Formula  Symmetry  System  Theory  Remark  Result
hexagonal zinc telluride  No. 186  Fe-on-Zn substitution (Fe(Zn)), x_Fe = 5.56%  r2SCAN meta-GGA  -  lattice constant a 4.313 Å; lattice constant c 7.101 Å; mean distance from the doped site to its 4 nearest neighbours 2.639 Å; change in volume per atom 0.037 %
Ca3Au9Sn2  C2/m  Sc substituting for Ca (18-fold site), 1 in 6  HSE06 hybrid DFT  -  density of states within about 0.4 eV of the Fermi level 0.337 states/eV per atom
GePdTi  No. 186  (11-20) surface plane, thickness t = 6.3 Å  TM  -  work function 4.73 eV
Au3Ba2BiSn4  No. 115  -  SG4  -  density of states within about 0.4 eV of the Fermi level 0.386 states/eV per atom
TeP2O6F2  P-3  -  r²SCAN+D3(BJ)  -  mean electron effective mass 1.18 electron masses
2H-silver aluminate  -  B-on-Al substitution (B(Al)), 1 in every 8 substituted  r²SCAN+D3(BJ)  -  substitution energy 4.47 eV
AsClSe  No. 12  neutral Se vacancy (V(Se)), 36-site supercell, all Δμ = 0 relative to the elemental phases  r²SCAN+D3(BJ)  doubtful: it includes the strain energy of another functional's geometry  formation energy 1.06 eV
Rh5Zn4Si  P4/mmm  -  HSE06 hybrid DFT  doubtful: it includes the strain energy of another functional's geometry  formation energy -0.70 eV per atom
HfGaAl2  Fmmm  -  DFT (PBEsol)  -  density of states within about 0.4 eV of the Fermi level 0.305 states/eV per atom
Mn6Al2GaB6  C2/m  -  optPBE-vdW  -  density of states within about 0.4 eV of the Fermi level 0.599 states/eV per atom; spin polarisation near the Fermi level 13.37 %; largest spin moment on one atom 0.357 μB
AsNiZn  No. 129  (001) surface plane, thickness t = 5.5 Å  DFT-LDA  doubtful: it includes the strain energy of another functional's geometry  surface energy 1.11 J/m²
CaCl6CsMn  No. 5  O-on-Cl substitution (O(Cl)) (site 1 of 3), 1 in every 18 substituted  DFT (PBEsol)  -  net spin moment of the cell 11 μB; largest spin moment on one atom 3.565 μB
Al3IrLa  No. 107  (100) surface plane, thickness t = 6.4 Å  BLYP  -  work function 3.43 eV
Ge2Mo3Si4  No. 139  -  r²SCAN+D3(BJ)-ATM  -  density of states within about 0.4 eV of the Fermi level 0.125 states/eV per atom
Co5NbTi4  No. 123  -  PET-OMat-S (machine-learned potential)  -  shear modulus (Hill average) 55.00 GPa; Young's modulus (Hill average) 148.0 GPa; elastic constant C11 214.4 GPa; elastic constant C12 113.8 GPa; elastic constant C13 138.4 GPa; elastic constant C33 232.2 GPa
Sb5Sc6Se  No. 12  (010) surface plane, thickness t = 12.2 Å  r²SCAN+D3(BJ)-ATM  -  surface energy 1.27 J/m²
Al2Ca2Ga  No. 12  (010) surface plane, thickness t = 4.5 Å  DFT (PBEsol)  -  surface energy 0.92 J/m²
Ga8Te3Se5  P3m1  Sb substituting for Se (site 5 of 5), 6.67% Sb  r²SCAN+D3(BJ)  doubtful  net spin moment of the cell 0.126 μB; largest spin moment on one atom 0.031 μB
FePt4Ni4  I4/mmm  -  DFT (PBEsol)  -  density of states within about 0.4 eV of the Fermi level 1.067 states/eV per atom; spin polarisation near the Fermi level -26.29 %; largest spin moment on one atom 3.010 μB
PtSnTi6  No. 200  Au-on-Pt substitution (Au(Pt)), 1 in every 4 substituted  BEEF-vdW  doubtful: it includes the strain energy of another functional's geometry  substitution energy 1.07 eV
SScZr  No. 129  -  optB86b-vdW  -  density of states within about 0.4 eV of the Fermi level 0.849 states/eV per atom
AlBaGaS3Se  No. 39  -  PET-OMAD-S+D3(BJ) (machine-learned potential)  -  volume 24.5 Å³ per atom
AlHgSr2Zn2  No. 187  -  DFT (PBEsol)  doubtful: the cell and its end members may not have kept one structure  energy of mixing from Sr2Zn3Al and Sr2Hg3Al in the P-6m2 structure -5.497 meV/atom
As2Ga7P4Sb  No. 8  -  HSE12  -  calculated widest gap near the Fermi level 0.842 eV; calculated gap between filled and empty levels 0.842 eV
ordered K0.5Na0.5LiS  No. 99  neutral K-on-Na antisite defect (K(Na)), 24-site supercell, all Δμ = 0 relative to the elemental phases  HSE06 hybrid DFT  doubtful: it includes the strain energy of another functional's geometry  formation energy -0.13 eV
CuRh2Si  No. 225  Zn-on-Cu substitution (Zn(Cu)), 1 in every 8 substituted  HSE06 hybrid DFT  -  substitution energy -0.87 eV
Bi2CaCu2O4Se2  No. 139  -  rVV10  -  density of states within about 0.4 eV of the Fermi level 0.603 states/eV per atom
Be17Ta2  No. 166  neutral Be vacancy (V(Be)) (10-fold site), periodic cell with 38 atoms  HSE06 hybrid DFT  -  density of states within about 0.4 eV of the Fermi level 0.160 states/eV per atom
YScO3  Pnma  Nb substituting for Y, 25% Nb  HSE06 hybrid DFT  -  lattice constant a 5.654 Å; lattice constant b 7.948 Å; lattice constant c 5.361 Å; mean distance from the doped site to its 6 nearest neighbours 2.220 Å; change in volume per atom -1.230 %
Be3GeLi6Si2  No. 44  -  WC  doubtful: it includes the strain energy of another functional's geometry  energy of mixing from Li2BeSi and Li2BeGe in the F-43m structure 0.022 meV/atom
AuBa2Mg  No. 160  -  vdW-DF-C09  -  density of states within about 0.2 eV of the Fermi level 0.721 states/eV per atom; mean Fermi velocity 4.349 10⁵ m/s
La2Y2Ge2O  I4/mmm  N substituting for O, 1 in 5  HSE06 hybrid DFT  doubtful: the average over energy may be far from the value at the Fermi level itself, and can even change the other way  density of states within about 0.4 eV of the Fermi level 0.612 states/eV per atom